Relaxed structures from a DFT study of Cu(dmap) adsorbed on Al/Cu-terminated η2-CuAl(001) (axes b < c < a)

They can include metastable forms and reference structures, such as a clean host or a free molecule. Learned potentials proposed many of the starting structures, and made any amorphous part.

A slab (Al60C5Cu56H12NO), relaxed in rev-vdW-DF2 with the first 80 atoms held:
135
Lattice="11.861 0 0 -5.7262 10.3872 0 0 0 30" pbc="T T F"
Al 3.222 1.439 6
Cu 5.719 1.651 6.026
Al -0.295 3.516 6
Cu 2.202 3.728 6.026
Al 8.048 5.594 6
Cu -1.315 5.806 6.026
Al 4.531 7.671 6
Cu 7.028 7.883 6.026
Al 1.013 9.749 6
Cu 3.511 9.961 6.026
Al 8.217 1.863 6.053
Al 4.699 3.94 6.053
Al 1.182 6.018 6.053
Al -2.335 8.095 6.053
Al 6.008 10.173 6.053
Cu 1.074 1.818 7.314
Cu 9.417 3.895 7.314
Cu 5.9 5.973 7.314
Cu 2.382 8.05 7.314
Cu -1.135 10.128 7.314
Cu 10.333 1.429 7.399
Cu 6.815 3.507 7.399
Cu 3.298 5.584 7.399
Cu -0.219 7.662 7.399
Cu -3.737 9.739 7.399
Al 5.745 1.694 8.638
Al 2.228 3.772 8.638
Al -1.29 5.849 8.638
Al 7.054 7.926 8.638
Al 3.536 10.004 8.638
Al 2.954 0.985 8.86
Al -0.563 3.063 8.86
Al 7.78 5.14 8.86
Al 4.263 7.217 8.86
Al 0.745 9.295 8.86
Al 0.163 0.276 9.083
Al 8.507 2.353 9.083
Al 4.989 4.431 9.083
Al 1.472 6.508 9.083
Al -2.046 8.586 9.083
Cu 7.436 0.541 10.321
Cu 3.919 2.618 10.321
Cu 0.401 4.696 10.321
Cu -3.116 6.773 10.321
Cu 5.227 8.851 10.321
Cu 4.834 0.152 10.406
Cu 1.317 2.229 10.406
Cu -2.201 4.307 10.406
Cu 6.143 6.384 10.406
Cu 2.625 8.462 10.406
Al 9.552 0.107 11.668
Cu 0.189 0.319 11.694
Al 2.686 0.531 11.72
Al 6.035 2.185 11.668
Cu 8.532 2.397 11.694
Al -0.832 2.608 11.72
Al 2.517 4.262 11.668
Cu 5.015 4.474 11.694
Al 7.512 4.686 11.72
Al -1 6.34 11.668
Cu 1.497 6.551 11.694
Al 3.995 6.763 11.72
Al -4.518 8.417 11.668
Cu -2.02 8.629 11.694
Al 0.477 8.841 11.72
Cu 7.404 0.486 12.982
Cu 3.886 2.564 12.982
Cu 0.369 4.641 12.982
Cu -3.148 6.718 12.982
Cu 5.195 8.796 12.982
Cu 4.802 0.097 13.067
Cu 1.284 2.175 13.067
Cu -2.233 4.252 13.067
Cu 6.111 6.33 13.067
Cu 2.593 8.407 13.067
Al 0.214 0.362 14.305
Al 8.557 2.44 14.305
Al 5.04 4.517 14.305
Al 1.523 6.595 14.305
Al -1.995 8.672 14.305
Al 2.275 3.833 14.536
Al -1.238 5.913 14.521
Al 7.085 7.994 14.536
Al 3.575 10.077 14.53
Al 5.752 1.726 14.585
Al 2.955 1.045 14.747
Al 0.788 9.313 14.723
Al -0.538 3.117 14.757
Al 7.823 5.199 14.777
Al 4.291 7.272 14.751
Cu 6.75 3.362 16.046
Cu 7.664 0.969 16.145
Cu 10.235 1.311 16.079
Cu 3.225 5.448 16.065
Cu -0.297 7.514 16.064
Cu -3.816 9.603 16.065
Cu 4.212 3.045 16.21
Cu 0.681 5.126 16.178
Cu -2.846 7.222 16.183
Cu 5.479 9.316 16.169
Al 5.447 5.222 17.044
Al 0.591 1.006 17.104
Al 1.909 7.221 17.12
Al -1.602 9.324 17.119
Cu 3.056 1.139 17.247
Al 8.924 3.064 17.215
Cu 0.848 9.427 17.206
Cu -0.467 3.226 17.268
Al 2.024 3.379 17.322
Cu 7.916 5.352 17.309
Al -1.483 5.474 17.311
Cu 4.364 7.408 17.256
Al 6.842 7.604 17.339
Al 3.297 9.649 17.315
Al 5.546 1.294 17.541
Cu 6.747 3.652 18.566
O 6.072 1.808 19.191
H 4.114 4.401 20.049
H 5.021 5.932 19.98
H 4.292 2.241 20.174
C 5.328 1.913 20.402
N 6.18 4.25 20.527
C 4.903 4.992 20.536
H -0.962 10.216 20.48
H 7.331 6.015 20.569
C 5.276 0.568 21.113
H 8.188 4.55 21.114
C 7.229 5.084 21.143
C 6.04 2.964 21.25
H 6.295 0.203 21.311
H 7.054 2.59 21.464
H 4.595 5.222 21.575
H 4.728 0.646 22.065
H 5.515 3.121 22.213
H 6.974 5.327 22.193

A slab (Al60C5Cu56H12NO), relaxed in rev-vdW-DF2 with the first 80 atoms held:
135
Lattice="11.861 0 0 -5.7262 10.3872 0 0 0 30" pbc="T T F"
Al 3.222 1.439 6
Cu 5.719 1.651 6.026
Al -0.295 3.516 6
Cu 2.202 3.728 6.026
Al 8.048 5.594 6
Cu -1.315 5.806 6.026
Al 4.531 7.671 6
Cu 7.028 7.883 6.026
Al 1.013 9.749 6
Cu 3.511 9.961 6.026
Al 8.217 1.863 6.053
Al 4.699 3.94 6.053
Al 1.182 6.018 6.053
Al -2.335 8.095 6.053
Al 6.008 10.173 6.053
Cu 1.074 1.818 7.314
Cu 9.417 3.895 7.314
Cu 5.9 5.973 7.314
Cu 2.382 8.05 7.314
Cu -1.135 10.128 7.314
Cu 10.333 1.429 7.399
Cu 6.815 3.507 7.399
Cu 3.298 5.584 7.399
Cu -0.219 7.662 7.399
Cu -3.737 9.739 7.399
Al 5.745 1.694 8.638
Al 2.228 3.772 8.638
Al -1.29 5.849 8.638
Al 7.054 7.926 8.638
Al 3.536 10.004 8.638
Al 2.954 0.985 8.86
Al -0.563 3.063 8.86
Al 7.78 5.14 8.86
Al 4.263 7.217 8.86
Al 0.745 9.295 8.86
Al 0.163 0.276 9.083
Al 8.507 2.353 9.083
Al 4.989 4.431 9.083
Al 1.472 6.508 9.083
Al -2.046 8.586 9.083
Cu 7.436 0.541 10.321
Cu 3.919 2.618 10.321
Cu 0.401 4.696 10.321
Cu -3.116 6.773 10.321
Cu 5.227 8.851 10.321
Cu 4.834 0.152 10.406
Cu 1.317 2.229 10.406
Cu -2.201 4.307 10.406
Cu 6.143 6.384 10.406
Cu 2.625 8.462 10.406
Al 9.552 0.107 11.668
Cu 0.189 0.319 11.694
Al 2.686 0.531 11.72
Al 6.035 2.185 11.668
Cu 8.532 2.397 11.694
Al -0.832 2.608 11.72
Al 2.517 4.262 11.668
Cu 5.015 4.474 11.694
Al 7.512 4.686 11.72
Al -1 6.34 11.668
Cu 1.497 6.551 11.694
Al 3.995 6.763 11.72
Al -4.518 8.417 11.668
Cu -2.02 8.629 11.694
Al 0.477 8.841 11.72
Cu 7.404 0.486 12.982
Cu 3.886 2.564 12.982
Cu 0.369 4.641 12.982
Cu -3.148 6.718 12.982
Cu 5.195 8.796 12.982
Cu 4.802 0.097 13.067
Cu 1.284 2.175 13.067
Cu -2.233 4.252 13.067
Cu 6.111 6.33 13.067
Cu 2.593 8.407 13.067
Al 0.214 0.362 14.305
Al 8.557 2.44 14.305
Al 5.04 4.517 14.305
Al 1.523 6.595 14.305
Al -1.995 8.672 14.305
Al 5.784 1.764 14.524
Al 2.267 3.833 14.527
Al -1.255 5.918 14.547
Al 3.579 10.068 14.521
Al 7.081 7.968 14.584
Al 2.983 1.033 14.739
Al -0.529 3.107 14.751
Al 7.82 5.194 14.777
Al 4.276 7.272 14.75
Al 0.775 9.344 14.753
Cu 10.261 1.279 16.059
Cu 6.731 3.365 16.077
Cu 3.199 5.452 16.063
Cu -0.336 7.561 16.086
Cu -3.77 9.6 16.068
Cu 7.694 0.975 16.159
Cu 4.178 3.066 16.167
Cu 0.655 5.132 16.159
Cu -2.868 7.216 16.155
Cu 5.498 9.281 16.182
Al 0.598 0.971 17.118
Al 8.935 3.049 17.12
Al 5.4 5.163 17.103
Al 1.867 7.23 17.119
Cu 3.042 1.153 17.226
Al 5.486 1.259 17.254
Cu -0.468 3.201 17.256
Al 1.997 3.39 17.304
Cu 7.846 5.259 17.294
Al -1.497 5.445 17.316
Cu 4.339 7.375 17.256
Cu 0.83 9.452 17.252
Al 3.304 9.62 17.296
Al 6.811 7.574 17.434
Al -1.677 9.238 17.51
Cu -2.976 6.932 18.703
O -2.14 8.76 19.19
H -0.448 8.146 20.225
H 5.204 0.231 20.337
H -1.699 4.599 20.422
C -1.42 8.653 20.412
H -0.563 5.965 20.463
N -2.601 6.482 20.748
H 7.826 4.943 20.878
C -1.47 5.55 20.921
C -1.155 10.026 21.013
H 3.623 0.179 21.159
H 7.201 6.577 21.212
C -2.285 7.802 21.342
C 8.053 5.901 21.364
H -3.236 8.339 21.489
H -1.281 5.364 21.997
H -0.638 9.938 21.981
H -1.8 7.673 22.33
H 8.201 5.732 22.449

A slab (Al60C5Cu56H12NO), relaxed in rev-vdW-DF2 with the first 80 atoms held:
135
Lattice="11.861 0 0 -5.7262 10.3872 0 0 0 30" pbc="T T F"
Al 3.222 1.439 6
Cu 5.719 1.651 6.026
Al -0.295 3.516 6
Cu 2.202 3.728 6.026
Al 8.048 5.594 6
Cu -1.315 5.806 6.026
Al 4.531 7.671 6
Cu 7.028 7.883 6.026
Al 1.013 9.749 6
Cu 3.511 9.961 6.026
Al 8.217 1.863 6.053
Al 4.699 3.94 6.053
Al 1.182 6.018 6.053
Al -2.335 8.095 6.053
Al 6.008 10.173 6.053
Cu 1.074 1.818 7.314
Cu 9.417 3.895 7.314
Cu 5.9 5.973 7.314
Cu 2.382 8.05 7.314
Cu -1.135 10.128 7.314
Cu 10.333 1.429 7.399
Cu 6.815 3.507 7.399
Cu 3.298 5.584 7.399
Cu -0.219 7.662 7.399
Cu -3.737 9.739 7.399
Al 5.745 1.694 8.638
Al 2.228 3.772 8.638
Al -1.29 5.849 8.638
Al 7.054 7.926 8.638
Al 3.536 10.004 8.638
Al 2.954 0.985 8.86
Al -0.563 3.063 8.86
Al 7.78 5.14 8.86
Al 4.263 7.217 8.86
Al 0.745 9.295 8.86
Al 0.163 0.276 9.083
Al 8.507 2.353 9.083
Al 4.989 4.431 9.083
Al 1.472 6.508 9.083
Al -2.046 8.586 9.083
Cu 7.436 0.541 10.321
Cu 3.919 2.618 10.321
Cu 0.401 4.696 10.321
Cu -3.116 6.773 10.321
Cu 5.227 8.851 10.321
Cu 4.834 0.152 10.406
Cu 1.317 2.229 10.406
Cu -2.201 4.307 10.406
Cu 6.143 6.384 10.406
Cu 2.625 8.462 10.406
Al 9.552 0.107 11.668
Cu 0.189 0.319 11.694
Al 2.686 0.531 11.72
Al 6.035 2.185 11.668
Cu 8.532 2.397 11.694
Al -0.832 2.608 11.72
Al 2.517 4.262 11.668
Cu 5.015 4.474 11.694
Al 7.512 4.686 11.72
Al -1 6.34 11.668
Cu 1.497 6.551 11.694
Al 3.995 6.763 11.72
Al -4.518 8.417 11.668
Cu -2.02 8.629 11.694
Al 0.477 8.841 11.72
Cu 7.404 0.486 12.982
Cu 3.886 2.564 12.982
Cu 0.369 4.641 12.982
Cu -3.148 6.718 12.982
Cu 5.195 8.796 12.982
Cu 4.802 0.097 13.067
Cu 1.284 2.175 13.067
Cu -2.233 4.252 13.067
Cu 6.111 6.33 13.067
Cu 2.593 8.407 13.067
Al 0.214 0.362 14.305
Al 8.557 2.44 14.305
Al 5.04 4.517 14.305
Al 1.523 6.595 14.305
Al -1.995 8.672 14.305
Al 5.781 1.76 14.53
Al 2.271 3.832 14.531
Al 7.086 8.002 14.524
Al 3.579 10.072 14.522
Al -1.264 5.876 14.575
Al 2.982 1.032 14.746
Al 7.788 5.186 14.748
Al -0.526 3.103 14.757
Al 4.297 7.271 14.759
Al 0.786 9.352 14.761
Cu -0.342 7.568 16.042
Cu 10.248 1.286 16.069
Cu 6.73 3.36 16.079
Cu 3.212 5.449 16.07
Cu -2.877 7.187 16.099
Cu -3.793 9.59 16.072
Cu 7.685 0.974 16.176
Cu 4.179 3.058 16.169
Cu 0.649 5.129 16.163
Cu 5.493 9.287 16.169
Al 0.591 0.983 17.114
Al 8.944 3.093 17.102
Al 5.418 5.156 17.114
Al 1.903 7.214 17.142
Cu 3.034 1.149 17.241
Al 5.472 1.25 17.279
Cu -0.467 3.212 17.256
Al 2.005 3.393 17.318
Cu 7.873 5.299 17.252
Cu 4.364 7.379 17.269
Al 6.847 7.552 17.314
Cu 0.829 9.453 17.275
Al 3.308 9.615 17.294
Al -1.506 5.496 17.421
Al -1.754 9.232 17.477
Cu -0.137 7.374 18.49
O -1.91 8.48 19.11
H -0.859 9.802 20.325
H 2.307 7.772 20.369
C -1.599 8.975 20.402
H 1.438 5.544 20.48
N 0.253 7.292 20.53
H 1.232 9.177 20.517
H -3.284 10.318 20.483
H -0.307 5.259 20.699
C 1.407 8.153 20.87
C 0.531 5.912 20.978
C -2.856 9.5 21.081
H -1.725 6.989 21.175
C -0.986 7.806 21.175
H -3.608 8.7 21.158
H 1.57 8.16 21.965
H 0.68 5.877 22.074
H -2.636 9.884 22.089
H -0.77 8.087 22.225

A slab (Al60C5Cu56H12NO), relaxed in rev-vdW-DF2 with the first 80 atoms held:
135
Lattice="11.861 0 0 -5.7262 10.3872 0 0 0 30" pbc="T T F"
Al 3.222 1.439 6
Cu 5.719 1.651 6.026
Al -0.295 3.516 6
Cu 2.202 3.728 6.026
Al 8.048 5.594 6
Cu -1.315 5.806 6.026
Al 4.531 7.671 6
Cu 7.028 7.883 6.026
Al 1.013 9.749 6
Cu 3.511 9.961 6.026
Al 8.217 1.863 6.053
Al 4.699 3.94 6.053
Al 1.182 6.018 6.053
Al -2.335 8.095 6.053
Al 6.008 10.173 6.053
Cu 1.074 1.818 7.314
Cu 9.417 3.895 7.314
Cu 5.9 5.973 7.314
Cu 2.382 8.05 7.314
Cu -1.135 10.128 7.314
Cu 10.333 1.429 7.399
Cu 6.815 3.507 7.399
Cu 3.298 5.584 7.399
Cu -0.219 7.662 7.399
Cu -3.737 9.739 7.399
Al 5.745 1.694 8.638
Al 2.228 3.772 8.638
Al -1.29 5.849 8.638
Al 7.054 7.926 8.638
Al 3.536 10.004 8.638
Al 2.954 0.985 8.86
Al -0.563 3.063 8.86
Al 7.78 5.14 8.86
Al 4.263 7.217 8.86
Al 0.745 9.295 8.86
Al 0.163 0.276 9.083
Al 8.507 2.353 9.083
Al 4.989 4.431 9.083
Al 1.472 6.508 9.083
Al -2.046 8.586 9.083
Cu 7.436 0.541 10.321
Cu 3.919 2.618 10.321
Cu 0.401 4.696 10.321
Cu -3.116 6.773 10.321
Cu 5.227 8.851 10.321
Cu 4.834 0.152 10.406
Cu 1.317 2.229 10.406
Cu -2.201 4.307 10.406
Cu 6.143 6.384 10.406
Cu 2.625 8.462 10.406
Al 9.552 0.107 11.668
Cu 0.189 0.319 11.694
Al 2.686 0.531 11.72
Al 6.035 2.185 11.668
Cu 8.532 2.397 11.694
Al -0.832 2.608 11.72
Al 2.517 4.262 11.668
Cu 5.015 4.474 11.694
Al 7.512 4.686 11.72
Al -1 6.34 11.668
Cu 1.497 6.551 11.694
Al 3.995 6.763 11.72
Al -4.518 8.417 11.668
Cu -2.02 8.629 11.694
Al 0.477 8.841 11.72
Cu 7.404 0.486 12.982
Cu 3.886 2.564 12.982
Cu 0.369 4.641 12.982
Cu -3.148 6.718 12.982
Cu 5.195 8.796 12.982
Cu 4.802 0.097 13.067
Cu 1.284 2.175 13.067
Cu -2.233 4.252 13.067
Cu 6.111 6.33 13.067
Cu 2.593 8.407 13.067
Al 0.214 0.362 14.305
Al 8.557 2.44 14.305
Al 5.04 4.517 14.305
Al 1.523 6.595 14.305
Al -1.995 8.672 14.305
Al 2.273 3.838 14.53
Al -1.244 5.912 14.528
Al 7.085 8 14.524
Al 3.568 10.075 14.534
Al 5.765 1.718 14.588
Al 2.952 1.035 14.729
Al 0.795 9.321 14.736
Al -0.533 3.116 14.755
Al 7.812 5.199 14.771
Al 4.296 7.267 14.757
Cu 10.248 1.3 16.063
Cu 6.726 3.373 16.055
Cu 3.237 5.441 16.073
Cu -0.299 7.523 16.064
Cu -3.828 9.6 16.062
Cu 7.664 0.995 16.194
Cu 4.188 3.024 16.155
Cu 0.685 5.133 16.169
Cu -2.852 7.227 16.18
Cu 5.47 9.303 16.173
Al 0.579 1.001 17.118
Al 8.965 3.099 17.108
Al 1.905 7.231 17.106
Al -1.611 9.332 17.11
Cu 3.027 1.137 17.217
Al 5.409 5.154 17.189
Cu 0.834 9.452 17.229
Cu -0.452 3.235 17.264
Al 2.03 3.387 17.318
Cu 7.903 5.361 17.291
Al -1.477 5.494 17.319
Cu 4.358 7.386 17.268
Al 6.822 7.581 17.318
Al 3.293 9.64 17.317
Al 5.501 1.318 17.566
Cu 6.936 3.573 18.57
O 5.736 2.026 19.197
H 0.807 10.009 20.222
H 9.574 3.259 20.335
H 9.09 4.965 20.485
H -0.946 10.199 20.486
H 8.04 1.565 20.576
C 5.891 1.669 20.561
N 7.501 3.584 20.602
C 5.771 0.17 20.799
C 8.903 3.95 20.864
H 6.832 5.551 20.939
C 7.252 2.188 21.031
H 5.087 2.178 21.13
H 5.559 4.314 21.051
C 6.607 4.535 21.289
H 9.123 3.916 21.949
H 0.174 10.327 21.868
H 7.333 2.106 22.135
H 6.749 4.485 22.387

A slab (Al60C5Cu56H12NO), relaxed in rev-vdW-DF2 with the first 80 atoms held:
135
Lattice="11.861 0 0 -5.7262 10.3872 0 0 0 30" pbc="T T F"
Al 3.222 1.439 6
Cu 5.719 1.651 6.026
Al -0.295 3.516 6
Cu 2.202 3.728 6.026
Al 8.048 5.594 6
Cu -1.315 5.806 6.026
Al 4.531 7.671 6
Cu 7.028 7.883 6.026
Al 1.013 9.749 6
Cu 3.511 9.961 6.026
Al 8.217 1.863 6.053
Al 4.699 3.94 6.053
Al 1.182 6.018 6.053
Al -2.335 8.095 6.053
Al 6.008 10.173 6.053
Cu 1.074 1.818 7.314
Cu 9.417 3.895 7.314
Cu 5.9 5.973 7.314
Cu 2.382 8.05 7.314
Cu -1.135 10.128 7.314
Cu 10.333 1.429 7.399
Cu 6.815 3.507 7.399
Cu 3.298 5.584 7.399
Cu -0.219 7.662 7.399
Cu -3.737 9.739 7.399
Al 5.745 1.694 8.638
Al 2.228 3.772 8.638
Al -1.29 5.849 8.638
Al 7.054 7.926 8.638
Al 3.536 10.004 8.638
Al 2.954 0.985 8.86
Al -0.563 3.063 8.86
Al 7.78 5.14 8.86
Al 4.263 7.217 8.86
Al 0.745 9.295 8.86
Al 0.163 0.276 9.083
Al 8.507 2.353 9.083
Al 4.989 4.431 9.083
Al 1.472 6.508 9.083
Al -2.046 8.586 9.083
Cu 7.436 0.541 10.321
Cu 3.919 2.618 10.321
Cu 0.401 4.696 10.321
Cu -3.116 6.773 10.321
Cu 5.227 8.851 10.321
Cu 4.834 0.152 10.406
Cu 1.317 2.229 10.406
Cu -2.201 4.307 10.406
Cu 6.143 6.384 10.406
Cu 2.625 8.462 10.406
Al 9.552 0.107 11.668
Cu 0.189 0.319 11.694
Al 2.686 0.531 11.72
Al 6.035 2.185 11.668
Cu 8.532 2.397 11.694
Al -0.832 2.608 11.72
Al 2.517 4.262 11.668
Cu 5.015 4.474 11.694
Al 7.512 4.686 11.72
Al -1 6.34 11.668
Cu 1.497 6.551 11.694
Al 3.995 6.763 11.72
Al -4.518 8.417 11.668
Cu -2.02 8.629 11.694
Al 0.477 8.841 11.72
Cu 7.404 0.486 12.982
Cu 3.886 2.564 12.982
Cu 0.369 4.641 12.982
Cu -3.148 6.718 12.982
Cu 5.195 8.796 12.982
Cu 4.802 0.097 13.067
Cu 1.284 2.175 13.067
Cu -2.233 4.252 13.067
Cu 6.111 6.33 13.067
Cu 2.593 8.407 13.067
Al 0.214 0.362 14.305
Al 8.557 2.44 14.305
Al 5.04 4.517 14.305
Al 1.523 6.595 14.305
Al -1.995 8.672 14.305
Al 2.27 3.836 14.521
Al -1.251 5.919 14.524
Al 7.093 7.989 14.527
Al 5.773 1.737 14.583
Al 3.569 10.071 14.551
Al 7.809 5.188 14.739
Al 2.967 1.04 14.75
Al -0.534 3.112 14.752
Al 4.297 7.262 14.751
Al 0.784 9.349 14.777
Cu 10.217 1.33 16.085
Cu 6.782 3.368 16.068
Cu 3.225 5.435 16.06
Cu -0.304 7.521 16.077
Cu -3.837 9.608 16.063
Cu 7.684 0.984 16.157
Cu 4.188 3.05 16.18
Cu 0.659 5.131 16.159
Cu -2.858 7.221 16.167
Cu 5.48 9.288 16.16
Al 0.558 0.998 17.119
Al 5.423 5.128 17.117
Al 1.901 7.208 17.118
Al -1.635 9.319 17.102
Cu 7.867 5.309 17.225
Cu 3.029 1.144 17.256
Cu -0.479 3.221 17.252
Al 1.995 3.389 17.296
Al -1.549 5.415 17.253
Cu 4.358 7.358 17.257
Al 6.823 7.546 17.304
Cu 0.811 9.415 17.294
Al 3.332 9.606 17.328
Al 5.5 1.343 17.43
Al 8.876 3.007 17.508
Cu 7.567 0.707 18.704
O 8.412 2.533 19.188
H 10.088 1.892 20.233
H -1.798 4.367 20.328
C 9.127 2.42 20.413
H 3.032 8.757 20.457
H 4.201 10.094 20.51
N 7.898 0.276 20.759
H 0.701 9.16 20.888
C 9.416 3.792 21.006
C 3.277 9.705 20.956
H 8.479 4.351 21.145
H 5.836 0.426 21.192
C 8.24 1.594 21.345
C 0.943 10.12 21.365
H 7.301 2.152 21.484
H -1.932 3.699 21.976
H 3.444 9.52 22.035
H 8.719 1.462 22.336
H 1.071 9.962 22.454
